{"formula": "Li1 Sb1 Te2", "sg": "R-3m", "xc": "DFT (PBEsol)", "remark": "doubtful", "mean electronic relative permittivity": 20.63, "long-wavelength refractive index (mean over directions)": 4.542}
{"formula": "yttrium scandium indium nitride Y6ScInN8", "sg": "P2/m", "xc": "PBE+rVV10L", "hole mass (harmonic mean over directions) [m_e]": 0.435}
{"formula": "vanadium monoboride (VB)", "sg": "Fm-3m", "xc": "DFT (PBEsol)", "bulk modulus [GPa]": 249}
{"formula": "Ge1 N8 Si4 Sn1", "sg": "Pm", "case": "biaxial ε∥ = +1.5%, (001) plane", "xc": "DFT (PBE)", "longest distance from Si to its first shell of neighbours [Å]": 1.838, "strain normal to the (001) plane [%]": -1.204}
{"formula": "intermetallic MgCuZn", "sg": "Imma", "case": "under uniaxial strain of +3% in the [100] direction", "xc": "DFT (PBEsol)", "remark": "doubtful", "energy relative to the unstrained cell [meV/atom]": 5.969}
{"formula": "Ge1 N8 Si3 Sn2", "sg": "Pm", "xc": "DFT (PBEsol)", "volume [Å³ per atom]": 12.6}
{"formula": "iron lutetium silicide Fe2LuSi2", "sg": "I4/mmm", "xc": "LAK", "volume [Å³ per atom]": 14.5}
{"formula": "gallium mononitride (GaN)", "sg": "P63/mmc", "xc": "DFT (PBEsol)", "theoretical smallest direct gap [eV]": 1.736, "experiment": "GaN (P63mc): band gap = 3.39 eV (bulk)"}
{"formula": "spinel cadmium aluminum sulfide", "sg": "Fd-3m", "xc": "DFT (PBEsol)", "lowest optical phonon at the zone centre (negative if imaginary) [cm⁻¹]": 96.40, "mean electronic relative permittivity": 6.491, "long-wavelength refractive index (mean over directions)": 2.548, "birefringence (extraordinary less ordinary index)": 0.000}
{"formula": "tantalum vanadium nitride Ta2VN3", "sg": "P-62m", "xc": "DFT (PBEsol)", "theoretical band gap [eV]": 0.00}
{"formula": "ordered Hf0.5Zr0.5O2", "sg": "Pc", "case": "(001)-plane biaxial strain: +1.6%, cell clamped out of plane", "xc": "DFT (r2SCAN)", "mean distance to the nearest neighbour [Å]": 2.076, "shortest distance from Zr to its first shell of neighbours [Å]": 2.053, "longest distance from Zr to its first shell of neighbours [Å]": 2.311}
{"formula": "intermetallic Zr2FeCo3", "sg": "R-3m", "xc": "DFT (PBE)", "theoretical band gap [eV]": 0.00}
{"formula": "intermetallic La2Co3", "sg": "Cmce", "case": "[100] axis strained by +3%, remaining dimensions unchanged", "xc": "MACE-MPA-0 (machine-learned potential)", "energy relative to the unstrained cell [meV/atom]": 5.077, "uniaxial stress, positive in tension [GPa]": 2.703}
{"formula": "HfO2", "sg": "P42/nmc", "case": "+3% biaxial strain in the (001) plane", "xc": "DFT (PBEsol)", "mean electronic relative permittivity": 5.175, "experiment": "unstrained HfO2 (phase not stated): electronic permittivity = 4 (from refractive index squared)"}
{"formula": "Sb1 Se4 Ta1", "sg": "Cmmm", "xc": "PBEsol+D3(BJ)-ATM+SOC", "density of states within about 0.2 eV of the Fermi level [states/eV per atom]": 0.269}
{"formula": "magnesium cadmium zinc sulfide MgCd2ZnS4", "sg": "P3m1", "xc": "MACE-MPA-0+D3(BJ) (machine-learned potential)", "elastic constant C44 [GPa]": 12.49}